formula & system & functional & N↑ − N↓ in the atom's Voronoi cell [electrons] \\
\hline
silicon-I & Al$_\text{i}$, charge +2, spin 1/2, about Td symmetry, nucleus: Si with 4 Si at 2.36 to 2.43 Å and 1 Al at 2.77 Å, 2.77 Å from the atom with the most spin, mean of 6 alike & DD-PBE0 on HSE06 geometries & 0.018 \\